First-principles data

Q: What does a mean-field microkinetic model on optB88-vdW//rev-vdW-DF2 (worse than guessing on published processes) give for thermal atomic layer deposition of Ir on Ir(111) from IrCl3 and N2H4, with IrCl3 dosed first (doses: 10 Pa for 2 s then 100 Pa for 10 s, with 5 s purges) (remark: this model missed its lab check)?
A: The minimum temperature of the ALD window, scanned from 50 to 400 °C is 100 °C and the atomic layer deposition window, upper temperature (scanned 50–400 °C) is 225 °C.

Q: What does a mean-field microkinetic model on r2SCAN+rVV10//rev-vdW-DF2 (worse than guessing on published processes) give for thermal-mode ALD Rh on Rh(111) (precursor: Rh(2,4-pentanedionate)(CO)2, co-reactant: H2) (doses: 10 Pa for 2 s then 100 Pa for 10 s, with 5 s purges, acac: acetylacetonate) (remark: this model missed its lab check; the model has no sink for the precursor's carbon, so any that stays limits growth; the slab's lower magnetic state isn't used)?
A: The minimum temperature of the ALD window, scanned from 50 to 400 °C is 200 °C.

Task: estimate the a mean-field microkinetic model on optB88-vdW//rev-vdW-DF2 (worse than guessing on published processes) result for thermal ALD Ru on Ru(10-15), pulse sequence Ru(C5H5)(CO)2(C2H5) → HCOOH (doses: 10 Pa for 2 s then 100 Pa for 10 s, with 5 s purges) (remark: this model missed its lab check; every site acts as a step edge in the model; the precursor already loosens a ligand as it lands; the model has no sink for the precursor's carbon, so any that stays limits growth; near this end, the cycles swing, perhaps falsely, and their mean is taken).
Answer: minimum temperature of the ALD window, scanned from 50 to 400 °C 225 °C

Task: estimate the a mean-field microkinetic model on RPBE//rev-vdW-DF2 (worse than guessing on published processes) result for thermal atomic layer deposition of Mo on Mo(321) from Mo(C6H6)2 and H2O, with Mo(C6H6)2 dosed first (doses: 10 Pa for 2 s then 100 Pa for 10 s, with 5 s purges) (remark: this model missed its lab check; every site acts as a step edge in the model; the precursor already loosens a ligand as it lands; the model has no sink for the precursor's carbon, so any that stays limits growth; saturation is unsure, as dense layers rebuild the surface).
Answer: minimum temperature of the ALD window, scanned from 50 to 400 °C 400 °C